DFT results

In the lab, unstrained ZnS0.5Te0.5 (alloy) shows a band gap of 2.36 eV. DFT (LDA) gives Zn2STe (P3m1, no. 156) ([0001] axis strained uniaxially by +3%) a theoretical E_g of 0.0 eV.

DFT (r2SCAN) predicts that NiCo5 (P2/m, no. 10) (in the NiCu5 lattice) has a net magnetization of 1.7 μ_B/atom.

LAK gives RbInS2 (R-3m, no. 166) a theoretical minimum direct band gap of 2.789 eV.

DFT (r2SCAN) gives YAlN2 (P3m1, no. 156) ([1-100] axis strained uniaxially by -1.5%) a strain-induced change in total energy of 1.456 meV atom⁻¹ and a uniaxial normal stress (compression negative) of -2.074 GPa.

PBEsol+SOC gives MgPb5 (P-62m) a mean atomic volume of 29 Å3/atom.

DFT-PBEsol predicts that TaMn4Ru (F-43m, no. 216) has a lowest zone-center optical phonon frequency (negative if imaginary) of 110.2 cm⁻¹.

PET-OMAD-S (machine-learned potential) predicts that YAgS2 (P3m1, no. 156) has a mean atomic volume of 22 Å3/atom.

PET-OMat-S (machine-learned potential) gives Zr4PdAu (P4/mmm, no. 123) a lowest zone-center optical phonon frequency (negative if imaginary) of 62.33 cm⁻¹.

HSE03 gives LaScN2 (R3m, no. 160) a theoretical E_g of 0.4 eV.

PET-OMat-S (machine-learned potential) predicts that Nb2CoIr3 (C2/m) (remark: doubtful: the cell and its end members may not have kept one structure) has an enthalpy of mixing ΔH_mix from the Fd-3m end members NbCo2 and NbIr2 of -75.16 meV atom⁻¹.

optB88-vdW predicts that ZrSe2Cl2 (P-1, no. 2) (remark: doubtful: it includes the strain energy of another functional's geometry) has an E_f of -1.5 eV atom⁻¹.

hybrid DFT (HSE06) predicts that antifluorite dilithium sulfide has a theoretical minimum direct band gap of 5.358 eV.